Task: estimate the BEEF-vdW result for ScHfGe4 [Pm].
Answer: density of states within about 0.4 eV of the Fermi level 0.318 states/eV per atom

Q: What does r2SCAN meta-GGA give for ordered In0.5AlGa0.5O3 [Cm]?
A: The computed band gap is 3.4 eV.

Task: estimate the DFT (PBEsol) result for NaCaScF6 [P3].
Answer: lowest optical phonon at the zone centre (negative if imaginary) 61.86 cm⁻¹, mean electronic relative permittivity 2.580, long-wavelength refractive index (mean over directions) 1.606 and birefringence (extraordinary less ordinary index) 0.041

Task: estimate the PBEsol+SOC result for CoAlCu [I4mm].
Answer: density of states within about 0.2 eV of the Fermi level 0.501 states/eV per atom

Q: What does DFT (PBEsol) give for BaBeSnO4 [Cm]?
A: The lowest optical phonon at the zone centre (negative if imaginary) is -64.61 cm⁻¹.

Q: What does r2SCAN meta-GGA give for HfSnO4 [P-42_1m]?
A: The computed band gap is 3.4 eV.

Task: estimate the r2SCAN meta-GGA result for ordered Mg0.5Zn0.5RhN [P4/mmm].
Answer: elastic constant C33 592.8 GPa, elastic constant C44 50.53 GPa, Poisson's ratio (Hill average) 0.328, longitudinal speed of sound in a polycrystal 5.878 km/s, transverse speed of sound in a polycrystal 2.974 km/s and elastic Debye temperature 434.5 K

Task: estimate the PET-OMat-S (machine-learned potential) result for Pb2CaS3 [P-3m1].
Answer: lowest optical phonon at the zone centre (negative if imaginary) 42.50 cm⁻¹, mean lattice thermal conductivity at 300 K 1.384 W/(m K), lattice thermal conductivity across the c axis at 300 K 1.428 W/(m K), lattice thermal conductivity along the c axis at 300 K 1.295 W/(m K) and mean lattice thermal conductivity at 300 K with a single isotope of each element 1.386 W/(m K)